DFT-PBE run on Mn-Fe-Co-Ni compound MnFe2CoNi2 (space group P2/m, monoclinic), (001) face, slab thickness = 6.1 Å finished: density of states within about 0.2 eV of the Fermi level = 0.753 states/eV per atom, spin polarisation near the Fermi level = -36.12 %, largest spin moment on one atom = 3.242 μB
PBE0@PBE run on InOBr (space group Pmmn, orthorhombic), S substituting for Br (S_Br), doped with 25% sulfur (remark: doubtful) finished: theoretical widest gap near the Fermi level = 2.168 eV
DFT-PBE run on barium iron sulfide BaFe2S3 (space group Cmcm, orthorhombic), (110) face, slab thickness = 13.6 Å (remark: doubtful) finished: mean distance to the nearest neighbour = 2.332 Å, distance between the film's outermost nuclei = 12.29 Å, shortest distance between two atoms = 2.146 Å
DFT-PBE run on cesium strontium chloride CsSrCl3 (space group Cmcm, orthorhombic) finished: formation energy = -2.36 eV/atom